Formula & Symmetry & Case & Functional & Mean separation ⟨d⟩ between silicon and its 6 closest neighbors [angstrom] & Mean separation ⟨d⟩ between germanium and its 6 closest neighbors [angstrom] \\
\hline
Mg2SiGeO6 & C2/m & 1 + 1 superlattice & r2SCAN meta-GGA & 1.814 & 1.896 \\